[SCAN] AuCoSn₂ (#156), under biaxial strain of +1.5% in the (0001) plane (remark: doubtful: the average over energy may be far from the value at the Fermi level itself, and can even change the other way): near-Fermi-level density of states (DOS, window half-width ≈ 0.4 eV) = 0.633 states/eV per atom
[PBE] Ga₃Al₃N₅As (#8), +2% biaxial strain parallel to (010), zero out-of-plane strain: near-Fermi-level density of states (DOS, window half-width ≈ 0.4 eV) = 0.055 states/eV per atom, elastic strain energy = 9.355 meV atom⁻¹, average in-plane stress (σxx + σyy)/2 (tensile > 0) = 5.707 GPa
[AM05] spinel LiTi₂O₄ (#227), +1.5% biaxial strain parallel to (001), zero out-of-plane strain: near-Fermi-level density of states (DOS, window half-width ≈ 0.4 eV) = 0.338 states/eV per atom
[LAK] Li₂VSe₂ (#115), spins antiparallel between neighbouring (001) planes: near-Fermi-level density of states (DOS, window half-width ≈ 0.4 eV) = 0.253 states/eV per atom, largest local magnetic moment (spin contribution) = 2.585 μB
[r2SCAN] ZrTi₄Nb₃N₈ (#160), uniaxial [0001] strain of +3%: near-Fermi-level density of states (DOS, window half-width ≈ 0.4 eV) = 0.411 states/eV per atom, elastic strain energy = 9.650 meV atom⁻¹, axial stress under uniaxial loading (tensile positive) = 9.880 GPa
[PBE] LaAl₃C₃ (#194): near-Fermi-level density of states (DOS, window half-width ≈ 0.4 eV) = 0.169 states/eV per atom
[optB88-vdW] stannite Cu₂CoSiS₄, under biaxial strain of +0.8% in the (001) plane: near-Fermi-level density of states (DOS, window half-width ≈ 0.4 eV) = 0.378 states/eV per atom, largest local magnetic moment (spin contribution) = 2.092 μB
[PBE] vanadium dioxide(B) (#12), under biaxial strain of -0.8% in the (001) plane: near-Fermi-level density of states (DOS, window half-width ≈ 0.4 eV) = 0.405 states/eV per atom, near-EF spin polarization = 91.44 %, largest local magnetic moment (spin contribution) = 0.914 μB, elastic strain energy = 1.401 meV atom⁻¹, average in-plane stress (σxx + σyy)/2 (tensile > 0) = -2.579 GPa
[r2SCAN] pyrite iridium oxide: near-Fermi-level density of states (DOS, window half-width ≈ 0.4 eV) = 0.616 states/eV per atom, isotropic shear modulus μ (Hill approximation) = 156.9 GPa, isotropic Young's modulus in the Voigt–Reuss–Hill (VRH) scheme = 405.7 GPa, ΔE relative to the rutile structure = 86.79 meV atom⁻¹, Poisson's ratio (Voigt–Reuss–Hill average) = 0.293, longitudinal sound velocity vl (polycrystalline) = 6.468 km/s
[revTPSS] HfTi2TaO8 (Pmmm), on the lattice of HfTi2VO8 (remark: doubtful): near-Fermi-level density of states (DOS, window half-width ≈ 0.4 eV) = 0.312 states/eV per atom
[PBEsol] Pb₃HfZrNbO₉ (#156) (remark: doubtful): near-Fermi-level density of states (DOS, window half-width ≈ 0.4 eV) = 0.266 states/eV per atom
[PBEsol] Pt4GeSi3 (Pmn21): near-Fermi-level density of states (DOS, window half-width ≈ 0.4 eV) = 0.259 states/eV per atom
[RPBE] V5B2Si (I4/mcm): near-Fermi-level density of states (DOS, window half-width ≈ 0.4 eV) = 0.446 states/eV per atom
[GFN1-xTB (tight binding)] Ge₃Si₃C (#8), uniaxial [001] strain of -2%: near-Fermi-level density of states (DOS, window half-width ≈ 0.4 eV) = 0.091 states/eV per atom
[vdW-DF2] Mo3ReS8 (Imm2), +2% biaxial strain in the (010) plane, other dimensions held: near-Fermi-level density of states (DOS, window half-width ≈ 0.4 eV) = 0.346 states/eV per atom
[rVV10] NbW₃Se₄Te₄ (#156): near-Fermi-level density of states (DOS, window half-width ≈ 0.4 eV) = 0.270 states/eV per atom
[PBE] HfV₃O₈ (#65): near-Fermi-level density of states (DOS, window half-width ≈ 0.4 eV) = 0.420 states/eV per atom, near-EF spin polarization = 94.22 %, largest local magnetic moment (spin contribution) = 1.051 μB
[LAK] HfV2TiSi8 (Cm): near-Fermi-level density of states (DOS, window half-width ≈ 0.4 eV) = 0.399 states/eV per atom
[PBE] Cr₃AgN (#115): near-Fermi-level density of states (DOS, window half-width ≈ 0.4 eV) = 0.754 states/eV per atom, largest local magnetic moment (spin contribution) = 2.199 μB
[LDA] ordered Zr₀.₅Ti₀.₅Cu (#8), uniaxial [001] strain of +0.5%: near-Fermi-level density of states (DOS, window half-width ≈ 0.4 eV) = 1.012 states/eV per atom, largest local magnetic moment (spin contribution) = 0.000 μB
[PBE] PbCdTe₂ (#166): near-Fermi-level density of states (DOS, window half-width ≈ 0.4 eV) = 0.147 states/eV per atom
[vdW-DF-C09] Au2Ag3In5Sn2 (Cm), -1% biaxial strain in the (001) plane: near-Fermi-level density of states (DOS, window half-width ≈ 0.4 eV) = 0.359 states/eV per atom
[PBEsol] Ti₃PtSi₄ (#11), uniaxial ε_[100] = +2.4%, ε⊥ = 0: near-Fermi-level density of states (DOS, window half-width ≈ 0.4 eV) = 0.533 states/eV per atom
[WC] TaMn2 (P63/mmc), +1.6% biaxial strain in the (0001) plane: near-Fermi-level density of states (DOS, window half-width ≈ 0.4 eV) = 1.447 states/eV per atom